First-principles data

[GGA-PBEsol] diffusion of the interstitial B along the coincidence interface of Al3Sc(111) with Ti-terminated TiN(111), matched at 1:4 surface cells, rotated by 0°, TiN strained by -3.4% and -3.4% (remark: the same calculation in r2SCAN missed its lab check; an idealized interface): migration barrier (along [10-1]) = 1.42 eV, migration barrier (along [-12-1]) = 1.42 eV, migration barrier in the easiest direction minus the bulk's = -0.22 eV, migration barrier in the easiest direction minus the bulk's, plus the segregation energy = -0.72 eV
[GGA-PBEsol] Cu (Fm-3m, cubic), ordered alloy with Pt substituting for 1 of 16 Cu atoms, neutral Cu15Pt cell of space group Im-3m, uniaxial tension along [110], other stress components relaxed (remark: not checked against measurements; earlier instabilities weren't tested): ideal tensile strength (first peak of the true stress) = 5.75 GPa, engineering tensile strain at the peak stress = 7.5 %
[PW6B95-D3(BJ)//ωB97X-D3(BJ)] the gas-phase protolysis SiH3N(CH3)2 + H2O2 → SiH3OOH + HN(CH3)2 (remark: the same calculation in ωB97M-V missed its lab check on activation energies): activation enthalpy at 298 K (from separated reactants, singlet path) = 44.4 kJ/mol
[HSE] Pca2₁ Hf0.5Zr0.5O2 with Ca on 3.12% and Ta on 6.25% of the cation sites, fully relaxed, single Zr15Hf14Ta2CaO64 SQS (remark: not checked against measurements): lattice constant a = 5.259 Å, lattice constant b = 5.043 Å, lattice constant c = 5.074 Å
[GGA-PBEsol] Al adatom on Ag(110) (remark: the same calculation in r2SCAN+rVV10 missed its lab check on metal adatoms): adsorption energy from the free atom (negative if bound) = -3.699 eV
[r2SCAN+rVV10 on rescaled r2SCAN geometries] TiB2 (P6/mmm, hexagonal), N_i, another low-energy configuration, N with 2 neighboring B, 1.10 Å from the closest B site of the perfect crystal (remark: not checked against measurements): relative energy (above r2SCAN's most stable site, which has N next to 2 B, host B displaced off the lattice sites; without zero-point energy) = 0.08 eV
[r2SCAN on HSE06 geometries] 4H-SiC (P6_3mc, hexagonal), Ag_Si, 4H polytype, charge -2, spin 1/2, on the hexagonal site of Si, about C1 symmetry, nucleus: Si with 4 C at 1.83 to 1.90 Å, 4.94 Å from the atom with the most spin (remark: rough, as it's sensitive to the k-mesh; the isotropic part lacks core polarization): isotropic ²⁹Si hyperfine coupling a = 16.0 MHz, axial ²⁹Si hyperfine coupling b (A∥ = a + 2b) = -0.79 MHz
[r2SCAN+rVV10] substrate-free (10-10) slab of 8 cation planes cut from hexagonal La2O3 (space group P-3m1), clean slab, indexed to a 3.9 × 3.9 × 6.1 Å bulk cell (remark: not checked against measurements): mean cation Bader charge in cation layer 1 (counted from the face with the higher vacuum level) = 2.05 e, mean cation Bader charge in cation layer 2 (counted from the face with the higher vacuum level) = 2.08 e, mean cation Bader charge in cation layer 3 (counted from the face with the higher vacuum level) = 2.08 e, mean cation Bader charge in cation layer 4 (counted from the face with the higher vacuum level) = 2.08 e, mean cation Bader charge in cation layer 5 (counted from the face with the higher vacuum level) = 2.08 e, mean cation Bader charge in cation layer 6 (counted from the face with the higher vacuum level) = 2.08 e
[transition-state theory on RPBE] Rh adatom on Ni(100) (remark: the same calculation in r2SCAN+rVV10 missed its lab check on barriers; the prefactor is assumed, and may be tenfold off): rate per path of exchange with a surface atom (25 °C) = 8.7e-06 s⁻¹, rate per path of exchange with a surface atom (100 °C) = 0.029 s⁻¹, rate per path of exchange with a surface atom (250 °C) = 300 s⁻¹, rate per path of exchange with a surface atom (400 °C) = 51000 s⁻¹
[BEEF-vdW on rev-vdW-DF2 geometries] clean Pt(111), ordered monolayer of the phosphonic acid C11H26NO3P (R-PO(OH)2 → RPO3H* + ½ H2, R = 11-aminoundecyl) (remark: not checked against measurements; a small difference, which magnifies errors): reaction energy per added molecule (on going from 3.75 to 4.28 per nm², negative if favourable) = -1.4 eV
[DD-r2SCAN + one-dimensional multiphonon theory with HSE06 coupling] 2H-AlN, Ag_Al, total magnetization (μB): 1 for q = -1, 0 for q = -2 (remark: the carrier changes its orbital on the way; from an extrapolated curve; other routes probably dominate; such values missed their lab check badly, and real capture can be far faster): direct multiphonon capture cross-section at 300 K (hole capture at charge -2) = 1.5e-23 cm²
[PBEsol on r2SCAN geometries] substitutional gold on an hafnium site in a-Hf41Si11N48, averaged over sites (remark: not checked against measurements; a learned potential made the glass; some hops end in hardly any well; sites were chosen for an easy hop of the host's atom): barrier to hop into a neighbouring Hf vacancy = 0.59 eV